| formula | system | theory | remark | energy of the pre-reaction complex relative to the gas-phase molecule and the bare glass [eV] |
|---|---|---|---|---|
| amorphous InGaZnO4 | reaction Zn-O + H2 → Zn-H + H-O of one molecule with one Zn-O bond, at one 1.99 Å bond picked as typical, with the attacked Zn bonded to 4 O, and the leaving O to 3 Zn and 1 In at angles of 107°, 108° and 126° to the bond | r2SCAN+rVV10 | not checked against measurements; a learned potential made the glass; the search is unsure in glasses with a metal | 0.75 |